First-principles data

Calculations on rhombohedral CuK₄P₂ (R3̄m) with r²SCAN yield a volume of 33.2 Å³/atom.
Calculations on tetragonal GaIn₂BSb₄ (I4̄2m) with r²SCAN yield a volume of 28.7 Å³/atom.
Calculations on Ti3PtSi4 (Pm) with LDA (remark: doubtful: it includes the strain energy of another functional's geometry) yield a formation energy of -0.66 eV/atom.
Calculations on trigonal V₂ErRb₃O₈ (P3̄m1) ((112̄0) in-plane biaxial strain of +1.2%) with TM (remark: not the ground state) yield a net magnetic moment of 0.21 μB/atom.
Calculations on orthorhombic Cd₃ZnSeTe₃ (Amm2) with HSE06 yield a density of 5.600 g/cm³, a mean distance to the nearest neighbour of 2.667 Å, a lattice constant a of 4.484 Å, a lattice constant b of 8.986 Å, a lattice constant c of 12.72 Å and a mean distance from the Zn site to its 4 nearest neighbours of 2.670 Å.
Calculations on Co4CP (Fddd) with PBEsol yield a calculated band gap of 0.00 eV.
With HSE06, we obtain for tetragonal In₅FeY (P4/mmm) a net magnetic moment of 0.00 μB/atom.
Calculations on rhombohedral ScY₃O₆ (R3̄) (at 4 GPa) with PBEsol yield a calculated band gap of 4.72 eV.
Calculations on Mo12Co3Ir (Fm-3) with PBEsol yield a net magnetic moment of 0.24 μB/atom.
With MS-B86bl, we obtain for cubic Ga₄Co₈NbTa₃ (Pm3̄m) (magnetic moments reversed on every other (001) plane) (remark: doubtful: it includes the strain energy of another functional's geometry) an energy relative to the ferromagnetic start of 204.0 meV per Co atom.
With SG4, we obtain for tetragonal Al₄Nb₂Zr (I4/mmm) a formation energy of -0.42 eV/atom.
With PBEsol, we obtain for SrAu4Sn (F-43m) a volume of 20.8 Å³/atom.
With PBEsol, we obtain for orthorhombic AlZnMg₆ (Amm2) a formation energy of 0.00 eV/atom.
Calculations on C11H8BrN3O (P-1) (at 2 GPa) with RS-DDH yield a calculated smallest direct gap of 4.168 eV.
With PBEsol, we obtain for Mg2ZrTiNi4Bi4 (I-4) a formation energy of -0.36 eV/atom.
With PBEsol, we obtain for NaLiZnO2 (P3m1) a mean electron effective mass of 0.27 m_e.
Calculations on orthorhombic CdCaBaSb₂ (Cmc2₁) ([100] axis strained uniaxially by +2%) with HSE06 yield a calculated smallest direct gap of 0.903 eV, an energy relative to the unstrained cell of 2.576 meV/atom and a uniaxial stress, positive in tension of 1.297 GPa.
With HSE06+D3, we obtain for orthorhombic bromine (Cmce) (at 4 GPa) a calculated band gap of 2.58 eV.
With Stillinger-Weber (force field), we obtain for rhombohedral HgZn₅SSe₅ (R3) a lowest optical phonon at the zone centre (negative if imaginary) of 71.99 cm⁻¹.
Calculations on monoclinic C₂H₉N₁₁O₈ (C2/c) (at 0.5 GPa) with rVV10 (remark: doubtful: two programs disagree under rVV10) yield a hole mass (harmonic mean over directions) of 5.514 m_e.
Calculations on rhombohedral GaHgSbSe (R3m) with SG4 yield a shear modulus (Hill average) of 22.36 GPa, a Young's modulus (Hill average) of 58.45 GPa, an elastic constant C11 of 81.98 GPa, an elastic constant C12 of 33.04 GPa, an elastic constant C13 of 31.78 GPa and an elastic constant C33 of 99.46 GPa.
Calculations on rhombohedral Al₅NiCo (R3m) with PBEsol yield a net magnetic moment of 0.07 μB/atom.
Calculations on Ru3AlCo3 (R3m) with PBEsol (remark: not the ground state) yield a density of states within about 0.2 eV of the Fermi level of 1.229 states/eV per atom, a spin polarisation near the Fermi level of -16.71 % and a largest spin moment on one atom of 1.545 μB.
Calculations on alpha-gallium(III) oxide (R3̄c) (applied [112̄0]–[11̄00] shear of +4.5%) with PET-OMat-S (machine-learned potential) yield an energy relative to the unstrained cell of 6.109 meV/atom and a shear stress of 4.330 GPa.